rev-vdW-DF2//r2SCAN+rVV10 run on bare TiN(100), reaction [C6H6N]* + ZrCl4 → Cl* + [C6H6N]ZrCl3 at a full inhibitor layer of aniline (bound by aniline → C6H6N* + ½ H2; 4.5 per nm²), 1.78 nm² cell (remark: not checked against measurements; in the adsorbed product the ligand only bridges to the surface) finished: reaction energy (from the separated reactants to the adsorbed products) = 0.79 eV
transition-state theory on r2SCAN+rVV10 run on amorphous MoO3 with 4.1 OH/nm² (model of the native oxide on Mo), reaction Ru(EtCp)2 → C14H17Ru* + H* (by C-H scission; Ru(EtCp)2 = bis(ethylcyclopentadienyl)ruthenium) at a full inhibitor layer of acetic acid (bound by AcOH + OH* → C2H3O2* + H2O; 4.1 per nm²), 1.46 nm² slab cell, gas phase at 10 Pa (remark: not checked against measurements; a structure isn't fully relaxed; its electronic state is in doubt; one patch of a glass that a learned potential made; other bonds change too; the product can fall back, so it assumes a further step that takes 1 s; the reference layer relaxed to a lower form; with estimated vibrations) finished: log10 of the net rate per site in s⁻¹, ignoring competing reactions (150 °C) = -8.5
transition-state theory on optB88-vdW//r2SCAN+rVV10 run on bare Cu(110), reaction Ru(EtCp)2 → Ru(EtCp)* + EtCp* (Ru(EtCp)2 = bis(ethylcyclopentadienyl)ruthenium) at a full inhibitor layer of (dimethylamino)trimethylsilane (bound by SiMe3(NMe2) → SiC5H14N* + ½ H2; 1.9 per nm²), 1.08 nm² cell, gas at 10 Pa (remark: not checked against measurements; a surface atom is drawn up, over an unknown barrier; from a constrained structure, not a true saddle; the final products' energy is unknown; the inhibitors move aside, over an unknown barrier; with estimated vibrations) finished: log10 of the net rate per site in s⁻¹, ignoring competing reactions (150 °C) = -33.2, log10 of the net rate per site in s⁻¹, ignoring competing reactions (250 °C) = -27.0, log10 of the net rate per site in s⁻¹, ignoring competing reactions (350 °C) = -22.8
ωB97M-V//r2SCAN+rVV10 run on Si(100)-(2×1):H with one H per dimer atom, reaction Mo(NtBu)2(NMe2)2 → MoC12H30N4(H)* (in which the surface's Si-H bond parts, with what it took from the surface in brackets; Mo(NtBu)2(NMe2)2 = bis(tert-butylimido)bis(dimethylamido)molybdenum), 2.36 nm² of surface per supercell (remark: r2SCAN+rVV10 missed its lab check on barriers; from a constrained structure, not a true saddle) finished: activation barrier (from the adsorbed state) = 0.43 eV, transition-state energy (relative to the separated reactants) = -0.40 eV
optB88-vdW//r2SCAN+rVV10 run on clean CoSi2(111) whose top three atomic planes are Si, Co and Si, in that order, reaction Ru(tmm)(CO)3 → Ru(tmm)(CO)2* + CO* (Ru(tmm)(CO)3 = tricarbonyl(trimethylenemethane)ruthenium) at a full inhibitor layer of aniline (bound by aniline → C6H6N* + H*; 3.6 per nm²), 1.10 nm² of surface per supercell (remark: not checked against measurements; a structure isn't fully relaxed; from a constrained structure, not a true saddle; the true top may be higher) finished: transition-state energy (relative to the separated reactants) = 1.58 eV, activation barrier (from the adsorbed state) = 2.36 eV, shift of the transition-state energy by the inhibitor (inhibited less uninhibited surface, each at its best site) = 2.99 eV
transition-state theory on rev-vdW-DF2//r2SCAN+rVV10 run on amorphous HfO2 film surface with an areal OH density of 6.7/nm², Si3H8 adsorbed, 1.19 nm² slab cell, gas phase at 10 Pa (remark: not checked against measurements; one patch of a glass that a learned potential made) finished: log10 of the equilibrium fractional coverage by the intact molecule, ignoring reactions (250 °C) = -7.5
optB88-vdW//r2SCAN+rVV10 run on clean W(110) surface, reaction Hf(MeCp)2Me2 → C14H19Hf* + H* (by C-H scission; Hf(MeCp)2Me2 = dimethylbis(methylcyclopentadienyl)hafnium) at a full inhibitor layer of acetic acid (bound by AcOH → C2H3O2* + ½ H2; 7.4 per nm²), 1.48 nm² of surface per supercell (remark: not checked against measurements; from a constrained structure, not a true saddle; the inhibitors move aside, over an unknown barrier) finished: transition-state energy (relative to the separated reactants) = 4.48 eV, shift of the transition-state energy by the inhibitor (inhibited less uninhibited surface, each at its best site) = 6.14 eV
transition-state theory on rev-vdW-DF2//r2SCAN+rVV10 run on clean Ru(0001) surface, reaction MoO2(acac)2 → MoO(acac)2* + O* (MoO2(acac)2 = bis(acetylacetonato)dioxomolybdenum), 1.57 nm² slab cell, gas phase at 10 Pa (remark: this method missed its lab check on sticking probabilities; a bond of the adsorbed molecule is much longer than in the gas; an unconfirmed saddle; other bonds change too; the product can fall back, so it assumes a further step that takes 1 s; with estimated vibrations) finished: log10 of the net rate per site in s⁻¹, ignoring competing reactions (150 °C) = 1.6, log10 of the net rate per site in s⁻¹, ignoring competing reactions (250 °C) = 1.3, log10 of the net rate per site in s⁻¹, ignoring competing reactions (350 °C) = 1.1, log10 of the net rate per site in s⁻¹, ignoring competing reactions (450 °C) = 1.0
transition-state theory on optB88-vdW//r2SCAN+rVV10 run on (2×1)-O/Mo(110) with 1/2 ML of O at 3-fold sites, tetrakis(dimethylamido)hafnium adsorbed on a full inhibitor layer of aniline (bound by aniline → C6H6N* + ½ H2; 3.9 per nm²), less one molecule per cell,, 1.82 nm² of surface per supercell (remark: not checked against measurements; with estimated vibrations) finished: Arrhenius activation energy of molecular desorption (250 °C) = 1.00 eV, log10 of the rate constant of molecular desorption in s⁻¹ (150 °C) = 7.1, log10 of the rate constant of molecular desorption in s⁻¹ (250 °C) = 9.4, log10 of the rate constant of molecular desorption in s⁻¹ (350 °C) = 11.0
ωB97M-V//r2SCAN+rVV10 run on α-cristobalite SiO2(101) with 4.9 Si-H per nm², reaction HfCp(NMe2)3 → Hf(C5H5)(NMe2)2* + NMe2* (opening one of the surface's Si-O bonds; HfCp(NMe2)3 = (cyclopentadienyl)tris(dimethylamido)hafnium), 1.63 nm² cell (remark: r2SCAN+rVV10 missed its lab check on barriers; a lower path may exist) finished: activation barrier (from the adsorbed state) = 2.58 eV, transition-state energy (relative to the separated reactants) = 1.83 eV
transition-state theory on ωB97M-V//r2SCAN+rVV10 run on hydroxylated hexagonal La2O3(0001), with 10.0 OH per nm², reaction O-H* + Ru(EtCp)2 → O-Ru(EtCp)* + EtCpH (Ru(EtCp)2 = bis(ethylcyclopentadienyl)ruthenium) at a full inhibitor layer of aniline (bound by aniline + OH* → C6H6N* + H2O; 3.3 per nm²), less one molecule per cell,, 1.20 nm² cell, gas at 10 Pa (remark: not checked against measurements; the slab has a lower form; the surface has many forms, and lower ones may exist; with estimated vibrations) finished: Arrhenius activation energy of the reaction from the adsorbed state (250 °C) = 3.07 eV, log10 of the rate constant of the reaction from the adsorbed state in s⁻¹ (250 °C) = -16.8, log10 of the reaction probability per collision (250 °C) = -25.1
optB88-vdW//r2SCAN+rVV10 run on bare c-TaN(100) (distorted), reaction Mo(C6H6)2 → Mo(C6H6)* + C6H6*, 1.54 nm² of surface per supercell (remark: r2SCAN+rVV10 missed its lab check on barriers; a structure isn't fully relaxed; from a constrained structure, not a true saddle; its electronic state is in doubt; the ideal slab's distortion is peculiar to this cell) finished: transition-state energy (relative to the separated reactants) = -1.11 eV